Compound  Space group  Case  Method  Remark  Result
Cd3 In1  Immm  under uniaxial strain of -0.8% in the [100] direction  r2SCAN meta-GGA  -  density of states within about 0.2 eV of the Fermi energy 0.289 states/eV per atom; mean Fermi speed 13.20 10⁵ m/s
As2STe2  Cm  on the lattice of Sb2STe2  r2SCAN+D3(BJ)  -  avg. NN distance r<sub>NN</sub> 2.535 Å; mean radius of the first coordination shell around the arsenic site 2.722 Å
Pb6 Se1 Sn1 Te6  R3m  -  DFT (PBE)  doubtful: the result may have an error that comes from the set-up or the analysis  mean radius of the first coordination shell around the lead site 3.236 Å
Pb3 Si3 Sn2  Pm  under an applied pressure of 1.5 GPa  PW91  -  density of states within about 0.2 eV of the Fermi energy 0.395 states/eV per atom